Formula; System; Functional; Remark; Result
aqueous [Pt(SO4)2(H2O)2]²⁻; "square planar, singlet, ligand bound by 2 sulfuryl O; ligand, in any protonation state: sulfate"; B3LYP-D4/C-PCM with no outer waters; -; "bond distance between Pt and the ligand's sulfuryl O 2.024 angstrom; d(Pt–OH2) 2.065 angstrom"
amorphous InGaZnO4; reaction Ga-O + H2O → Ga-OH + H-O of one molecule with one Ga-O bond, at one 1.84 Å bond picked for a low transition state and for a low product, with the attacked Ga bonded to 4 O, and the leaving O to 2 Ga and 1 Zn at angles of 111° and 123° to the bond; rev-vdW-DF2 on r2SCAN+rVV10 geometries; "the same calculation in r2SCAN+rVV10 missed its lab check on reaction energies; a learned potential made the glass; other bonds change too; the search is unsure in glasses with a metal; the molecule splits at another bond first; the attacked bond doesn't fully break"; product-state energy with the free molecule plus empty glass as the zero of energy (negative = more stable) -0.90 eV